Simulation summary

SiGe$_{2}$N$_{4}$ (space group P2$_{1}$/m) by MACE-MPA-0+D3(BJ) (machine-learned potential) -> energy of mixing from Ge3N4 and Si3N4 in the P63/m structure 3.212 meV/atom